DFT results

| Formula | Space group | Theory | Computed band gap [eV] |
|---|---|---|---|
| Rb2FeGeF6 | Immm | hybrid DFT (HSE06) | 4.02 |
| As4 Ca1 Cu6 K2 O18 | C2 | hybrid DFT (HSE06) | 3.51 |
| TlFe3(CO3)4 | C2 | hybrid DFT (HSE06) | 0.89 |
| Cu2 Se3 Ti1 | C2/m | hybrid DFT (HSE06) | 0.84 |